Compound & Space group & Theory & Computed E$_{g}$^dir [eV] \\
\hline
InSiS$_{3}$ & #162 & MS1 & 2.544 \\